{"compound": "AgCu2AsS4", "space_group": "Pmn21", "method": "HSEsol", "lowest photon energy hν with α ≥ 10 μm⁻¹ [eV]": 1.947, "reflectivity at 589 nm [%]": 29.90, "real refractive index (589 nm)": 3.362, "extinction coefficient κ (λ = 589 nm)": 0.399, "real refractive index (193 nm)": 2.238, "extinction coefficient κ (λ = 193 nm)": 1.301}
{"compound": "Zn3TeSe2", "space_group": "I212121", "method": "mBJ", "lowest photon energy hν with α ≥ 10 μm⁻¹ [eV]": 3.161, "reflectivity at 589 nm [%]": 26.67, "real refractive index (589 nm)": 3.133, "extinction coefficient κ (λ = 589 nm)": 0.095, "real refractive index (193 nm)": 1.678, "extinction coefficient κ (λ = 193 nm)": 2.213}
{"compound": "InSb2O4Br", "space_group": "P4/mmm", "method": "rMS-RPBEl", "lowest photon energy hν with α ≥ 10 μm⁻¹ [eV]": 2.998, "reflectivity at 589 nm [%]": 21.98, "real refractive index (589 nm)": 2.763, "extinction coefficient κ (λ = 589 nm)": 0.080, "real refractive index (193 nm)": 1.508, "extinction coefficient κ (λ = 193 nm)": 2.028}
{"compound": "Rh2BiPS2", "space_group": "P21", "method": "WC", "lowest photon energy hν with α ≥ 10 μm⁻¹ [eV]": 1.183, "reflectivity at 589 nm [%]": 52.38, "real refractive index (589 nm)": 4.541, "extinction coefficient κ (λ = 589 nm)": 2.727, "real refractive index (193 nm)": 1.548, "extinction coefficient κ (λ = 193 nm)": 1.838}
{"compound": "Mg2GaAl2InO8", "space_group": "Cm", "method": "r²SCAN", "lowest photon energy hν with α ≥ 10 μm⁻¹ [eV]": 4.879, "reflectivity at 589 nm [%]": 8.563, "real refractive index (589 nm)": 1.827, "extinction coefficient κ (λ = 589 nm)": 0.000, "real refractive index (193 nm)": 1.998, "extinction coefficient κ (λ = 193 nm)": 0.267}
{"compound": "Ag2SiS3", "space_group": "Cmc21", "method": "evGW0@r²SCAN", "lowest photon energy hν with α ≥ 10 μm⁻¹ [eV]": 3.545, "reflectivity at 589 nm [%]": 18.72, "real refractive index (589 nm)": 2.525, "extinction coefficient κ (λ = 589 nm)": 0.000, "real refractive index (193 nm)": 2.572, "extinction coefficient κ (λ = 193 nm)": 1.464}
{"compound": "Ba4SiGe3N8", "space_group": "P-4", "method": "TASK", "lowest photon energy hν with α ≥ 10 μm⁻¹ [eV]": 4.461, "reflectivity at 589 nm [%]": 15.23, "real refractive index (589 nm)": 2.280, "extinction coefficient κ (λ = 589 nm)": 0.000, "real refractive index (193 nm)": 2.552, "extinction coefficient κ (λ = 193 nm)": 1.065}
{"compound": "CsRbCuAuCl6", "space_group": "I-4m2", "method": "LC-ωPBE", "lowest photon energy hν with α ≥ 10 μm⁻¹ [eV]": 5.758, "reflectivity at 589 nm [%]": 11.59, "real refractive index (589 nm)": 2.032, "extinction coefficient κ (λ = 589 nm)": 0.000, "real refractive index (193 nm)": 2.897, "extinction coefficient κ (λ = 193 nm)": 1.864}
{"compound": "MgBe3Ge4P8", "space_group": "C2", "method": "GW (G₀W₀@r²SCAN)", "lowest photon energy hν with α ≥ 10 μm⁻¹ [eV]": 3.091, "reflectivity at 589 nm [%]": 28.39, "real refractive index (589 nm)": 3.281, "extinction coefficient κ (λ = 589 nm)": 0.004, "real refractive index (193 nm)": 2.151, "extinction coefficient κ (λ = 193 nm)": 2.952}
{"compound": "Ag4CuAuV2Te8", "space_group": "I-4m2", "method": "DSH", "lowest photon energy hν with α ≥ 10 μm⁻¹ [eV]": 2.450, "reflectivity at 589 nm [%]": 29.61, "real refractive index (589 nm)": 3.387, "extinction coefficient κ (λ = 589 nm)": 0.023, "real refractive index (193 nm)": 2.004, "extinction coefficient κ (λ = 193 nm)": 1.187}
{"compound": "Cs2NaLiGe2F12", "space_group": "C2", "method": "HSE", "lowest photon energy hν with α ≥ 10 μm⁻¹ [eV]": 9.300, "reflectivity at 589 nm [%]": 2.381, "real refractive index (589 nm)": 1.365, "extinction coefficient κ (λ = 589 nm)": 0.000, "real refractive index (193 nm)": 1.429, "extinction coefficient κ (λ = 193 nm)": 0.000}
{"compound": "GeSeTe", "space_group": "I212121", "method": "HSE", "lowest photon energy hν with α ≥ 10 μm⁻¹ [eV]": 2.113, "reflectivity at 589 nm [%]": 40.40, "real refractive index (589 nm)": 4.442, "extinction coefficient κ (λ = 589 nm)": 0.440, "real refractive index (193 nm)": 1.826, "extinction coefficient κ (λ = 193 nm)": 2.229}
{"compound": "LaSbO4", "space_group": "C2/c", "method": "GGA-PBEsol", "lowest photon energy hν with α ≥ 10 μm⁻¹ [eV]": 3.675, "reflectivity at 589 nm [%]": 14.84, "real refractive index (589 nm)": 2.253, "extinction coefficient κ (λ = 589 nm)": 0.000, "real refractive index (193 nm)": 2.564, "extinction coefficient κ (λ = 193 nm)": 0.757}
{"compound": "Ca4H7F", "space_group": "P-43m", "method": "DFT-LDA", "lowest photon energy hν with α ≥ 10 μm⁻¹ [eV]": 3.494, "reflectivity at 589 nm [%]": 12.92, "real refractive index (589 nm)": 2.118, "extinction coefficient κ (λ = 589 nm)": 0.088, "real refractive index (193 nm)": 1.683, "extinction coefficient κ (λ = 193 nm)": 1.018}
{"compound": "Sn4Ge4SeSTe6", "space_group": "Pm", "method": "revPBE0", "remark": "doubtful", "lowest photon energy hν with α ≥ 10 μm⁻¹ [eV]": 1.406, "reflectivity at 589 nm [%]": 67.00, "real refractive index (589 nm)": 8.545, "extinction coefficient κ (λ = 589 nm)": 3.529, "real refractive index (193 nm)": 1.213, "extinction coefficient κ (λ = 193 nm)": 2.073}
{"compound": "LaCuSO", "space_group": "R3m", "method": "HSE", "lowest photon energy hν with α ≥ 10 μm⁻¹ [eV]": 3.791, "reflectivity at 589 nm [%]": 17.07, "real refractive index (589 nm)": 2.408, "extinction coefficient κ (λ = 589 nm)": 0.000, "real refractive index (193 nm)": 2.082, "extinction coefficient κ (λ = 193 nm)": 1.174}
{"compound": "HfGe3O8", "space_group": "P2", "method": "GGA-PBEsol", "lowest photon energy hν with α ≥ 10 μm⁻¹ [eV]": 4.296, "reflectivity at 589 nm [%]": 14.85, "real refractive index (589 nm)": 2.254, "extinction coefficient κ (λ = 589 nm)": 0.000, "real refractive index (193 nm)": 2.556, "extinction coefficient κ (λ = 193 nm)": 0.940}
{"compound": "BeHg2PbS4", "space_group": "P-42m", "method": "optB86b-vdW", "lowest photon energy hν with α ≥ 10 μm⁻¹ [eV]": 1.534, "reflectivity at 589 nm [%]": 33.73, "real refractive index (589 nm)": 3.616, "extinction coefficient κ (λ = 589 nm)": 0.720, "real refractive index (193 nm)": 1.703, "extinction coefficient κ (λ = 193 nm)": 1.618}
{"compound": "InGa2Al5N8", "space_group": "C222", "method": "r²SCAN", "lowest photon energy hν with α ≥ 10 μm⁻¹ [eV]": 4.346, "reflectivity at 589 nm [%]": 14.90, "real refractive index (589 nm)": 2.257, "extinction coefficient κ (λ = 589 nm)": 0.000, "real refractive index (193 nm)": 2.913, "extinction coefficient κ (λ = 193 nm)": 0.848}
{"compound": "Hg2Zn8S2Te5Se3", "space_group": "C2", "method": "optPBE-vdW", "lowest photon energy hν with α ≥ 10 μm⁻¹ [eV]": 1.608, "reflectivity at 589 nm [%]": 31.54, "real refractive index (589 nm)": 3.391, "extinction coefficient κ (λ = 589 nm)": 0.729, "real refractive index (193 nm)": 1.695, "extinction coefficient κ (λ = 193 nm)": 2.246}
{"compound": "Zn2AlInN2O2", "space_group": "Pc", "method": "mBEEF", "lowest photon energy hν with α ≥ 10 μm⁻¹ [eV]": 3.205, "reflectivity at 589 nm [%]": 14.81, "real refractive index (589 nm)": 2.229, "extinction coefficient κ (λ = 589 nm)": 0.201, "real refractive index (193 nm)": 2.091, "extinction coefficient κ (λ = 193 nm)": 0.827}
{"compound": "Ge2Mg2Se2STe", "space_group": "Cm", "method": "B3LYP", "lowest photon energy hν with α ≥ 10 μm⁻¹ [eV]": 2.505, "reflectivity at 589 nm [%]": 35.05, "real refractive index (589 nm)": 3.901, "extinction coefficient κ (λ = 589 nm)": 0.071, "real refractive index (193 nm)": 1.831, "extinction coefficient κ (λ = 193 nm)": 2.133}
{"compound": "RhPS", "space_group": "P213", "method": "mBJ", "lowest photon energy hν with α ≥ 10 μm⁻¹ [eV]": 2.300, "reflectivity at 589 nm [%]": 43.32, "real refractive index (589 nm)": 4.851, "extinction coefficient κ (λ = 589 nm)": 0.029, "real refractive index (193 nm)": 1.965, "extinction coefficient κ (λ = 193 nm)": 2.281}
{"compound": "Ba2Cu3AgO4", "space_group": "C2/m", "method": "HSE", "lowest photon energy hν with α ≥ 10 μm⁻¹ [eV]": 3.541, "reflectivity at 589 nm [%]": 15.85, "real refractive index (589 nm)": 2.323, "extinction coefficient κ (λ = 589 nm)": 0.000, "real refractive index (193 nm)": 1.795, "extinction coefficient κ (λ = 193 nm)": 1.083}